Computed values

- MgZn2S2Se (I-4m2), (100) surface, 8.0 Å film: HSE06@PBE calculated E_g (direct) 3.309 eV